compound, symmetry, theory, total magnetic moment per atom [μB per atom]
KOCN, Ima2, r2SCAN, 0.00
ordered Ta₀.₅Nb₀.₅TeI, "C2/m, no. 12", r²SCAN+rVV10, 0.00
SrGa₂Sn₄, "Amm2, no. 38", HSE06, 0.00
UReB₄, "Cmmm, no. 65", r2SCAN, 0.00